First-principles data

Calculations on Te<sub>2</sub>As<sub>2</sub>Se (No. 166) with PBEsol+D3 yield a formation energy of -0.08 eV/atom. With GGA-PBEsol, we obtain for TlIn<sub>4</sub>I<sub>4</sub>Br (No. 71) a formation energy of -0.61 eV/atom. With r2SCAN+rVV10, we obtain for GeO (No. 29) a formation energy of -1.26 eV/atom. When GeO (phase not stated) is measured, the formation enthalpy is -261.9 kJ/mol (298.15 K, brown form). Calculations on Ga2Al5P4Bi3 (R3m) with DFT-LDA (remark: doubtful: it includes the strain energy of another functional's geometry) yield a formation energy of -0.21 eV/atom. Calculations on YScB<sub>4</sub> (No. 51) (SL with (m, n) = (2, 2)) with HSE06 hybrid DFT (remark: doubtful: it includes the strain energy of another functional's geometry) yield a formation energy of -0.74 eV/atom. Calculations on rhombohedral BaBiO<sub>3</sub> with HSE06 hybrid DFT yield a formation energy of -1.78 eV/atom. With rVV10, we obtain for Li<sub>2</sub>HfBr<sub>6</sub> (No. 162) a formation energy of -1.76 eV/atom. With MACE-MPA-0+D3(BJ) (machine-learned potential), we obtain for BaAgBiS3 (P21/m) a formation energy of -1.00 eV/atom. With N12, we obtain for HgZn<sub>3</sub>SeTe<sub>3</sub> (No. 160) a formation energy of -0.35 eV/atom. Calculations on In4Ga3As7 (R3m) with r2SCAN meta-GGA yield a formation energy of -0.39 eV/atom. With r2SCAN meta-GGA, we obtain for CsInO<sub>2</sub> (No. 160) a formation energy of -1.64 eV/atom. With SevenNet-l3i5 (machine-learned potential), we obtain for W2TiC2Si (Cm) (remark: doubtful: it relaxed to a cell whose proportions differ from the given one's by over 8%) a formation energy of -0.13 eV/atom. With BEEF-vdW, we obtain for ordered In0.5Ga0.5Al2NAs2 (Cm) (remark: doubtful: it includes the strain energy of another functional's geometry) a formation energy of -0.27 eV/atom. With r2SCAN meta-GGA, we obtain for half-Heusler YPdSb (No. 216) a formation energy of -1.26 eV/atom. With r2SCAN+D3(BJ)-ATM, we obtain for BaSn<sub>2</sub>O<sub>3</sub> (No. 15) (remark: doubtful: it includes the strain energy of another functional's geometry) a formation energy of -2.00 eV/atom. With r2SCAN+rVV10, we obtain for MnCoNiZn (No. 216) a formation energy of -0.18 eV/atom. With r2SCAN+D3(BJ)-ATM, we obtain for CaCu<sub>2</sub>Al (No. 194) a formation energy of -0.26 eV/atom. With PET-MAD-S 1.6 (machine-learned potential), we obtain for GaAl<sub>2</sub>N<sub>3</sub> (No. 157) a formation energy of -1.32 eV/atom. With GGA-PBEsol, we obtain for CaMgAgAlS<sub>4</sub> (No. 82) a formation energy of -1.21 eV/atom. Calculations on Hf<sub>2</sub>Ru<sub>6</sub>C (No. 225) with GGA-PBEsol yield a formation energy of -0.34 eV/atom. With PET-MAD-S 1.6 (machine-learned potential), we obtain for Hf<sub>2</sub>TiGeC<sub>4</sub> (No. 156) a formation energy of -0.17 eV/atom. Calculations on ScInN<sub>2</sub> (No. 59) with vdW-DF3-opt1 (remark: doubtful: it includes the strain energy of another functional's geometry) yield a formation energy of -1.03 eV/atom. With RPA@r2SCAN, we obtain for Ta<sub>2</sub>VC<sub>3</sub> (No. 164) a formation energy of -0.64 eV/atom. With r2SCAN-L, we obtain for Y2AsTe (R-3m) a formation energy of -1.66 eV/atom. Calculations on half-Heusler ErPdSb with r2SCAN meta-GGA yield a formation energy of -1.32 eV/atom. With HSE06 hybrid DFT, we obtain for CuMn<sub>2</sub>InS<sub>4</sub> (No. 121) a formation energy of -0.92 eV/atom. Calculations on Mg<sub>4</sub>SnSe<sub>5</sub> (No. 71) with r2SCAN+rVV10 (remark: doubtful: it includes the strain energy of another functional's geometry) yield a formation energy of -1.21 eV/atom. Calculations on Nb<sub>2</sub>Ge (No. 189) with GGA-PBEsol yield a formation energy of -0.40 eV/atom. Calculations on Y<sub>2</sub>CdCu<sub>3</sub> (No. 99) with GGA-PBEsol yield a formation energy of -0.17 eV/atom. With mBEEF, we obtain for PtSbTe (No. 31) a formation energy of -0.51 eV/atom. Calculations on ScRhAu<sub>2</sub> (No. 123) with DFT-LDA yield a formation energy of -0.74 eV/atom. Calculations on OsPd5 (Cmmm) with r2SCAN+rVV10 yield a formation energy of 0.18 eV/atom.